DFT results

With GGA-PBEsol, we obtain for MoO(PO4) [Cc] (temperature: 300) a relative contribution of four-phonon processes to the scattering of heat-carrying modes at 300 K, from the Boltzmann transport equation with the PBEsol functional of 23.2 % and a phonon mean free path at 50% cumulative lattice thermal conductivity at 300 K (BTE, PBEsol) of 18.1 nm. Calculations on BaV3O8 [P21/m] (temperature: 300, grain: 50) with GGA-PBEsol yield a relative contribution of four-phonon processes to the scattering of heat-carrying modes at 300 K, from the Boltzmann transport equation with the PBEsol functional of 23.9 % and a phonon mean free path at 50% cumulative lattice thermal conductivity at 300 K (BTE, PBEsol) of 1.0 nm. With GGA-PBEsol, we obtain for YMoO3 [Pnma] (temperature: 300) a relative contribution of four-phonon processes to the scattering of heat-carrying modes at 300 K, from the Boltzmann transport equation with the PBEsol functional of 16.5 % and a phonon mean free path at 50% cumulative lattice thermal conductivity at 300 K (BTE, PBEsol) of 8.5 nm. Calculations on mcbirneyite (Cu3V2O8) (temperature: 300) with GGA-PBEsol yield a relative contribution of four-phonon processes to the scattering of heat-carrying modes at 300 K, from the Boltzmann transport equation with the PBEsol functional of 25.5 % and a phonon mean free path at 50% cumulative lattice thermal conductivity at 300 K (BTE, PBEsol) of 3.7 nm.